Computed values

Q: What does LDA+U give for CuBa₂O₂F in R-3m?
A: The volume is 20.3 Å³/atom.

Task: estimate the r2SCAN meta-GGA result for TiWTa₄ in P4/mmm.
Answer: bulk resistivity × MFP, c direction 8.990 10⁻¹⁶ Ω m²

Q: What does r2SCAN meta-GGA give for CaAgCuSi2 in I-4m2 (at 4.5 GPa) (remark: without LO-TO splitting)?
A: The highest phonon wavenumber at q = 0 (without LO–TO splitting) is 469 cm⁻¹.

Task: estimate the HSE06 hybrid DFT result for Cu₃CsS₂ in P-3m1.
Answer: calculated E_gap 2.71 eV

Task: estimate the TM result for La₄PAsSb₂ in P2/m (-0.5% strain applied along the [001] axis).
Answer: average DOS within approximately ±0.2 eV of the Fermi level 0.123 states/eV per atom

Task: estimate the r²SCAN50 result for ZnHg₃CdS₅ in R3m (under 1 GPa pressure).
Answer: calculated E_gap 3.37 eV

Q: What does WC give for Ga₃Zn₃Ti in R-3m?
A: The average DOS within approximately ±0.2 eV of the Fermi level is 0.315 states/eV per atom.

Task: estimate the r²SCAN+D4 result for SrSiO₃ (strontium metasilicate) in Pm-3m (under 5 GPa pressure).
Answer: min. optical phonon freq. at Γ (imag. as negative) 268.3 cm⁻¹, average electronic part of the relative permittivity 3.651, polarization-averaged long-wavelength refractive index 1.911 and linear birefringence (e-ray index minus o-ray index) 0.000
In experiments on SrSiO3 (monoclinic) at ambient pressure, the refractive index is 1.637 (at 589 nm, larger of two listed indices).